First-principles data

V6AlGa (space group P-4m2); DFT-PBEsol; magnetization M: 0.00 μ_B/atom
VPtGa (space group Cmcm); HSE12s; magnetization M: 0.00 μ_B/atom
MnCo4Ga3 (space group Pmmm), (100) biaxial strain, ε = +2.4%; N12; magnetization M: 0.59 μ_B/atom
LaIrSbO6 (space group P312), -1.5% biaxial strain in the (0001) plane; DFT-PBEsol; magnetization M: 0.11 μ_B/atom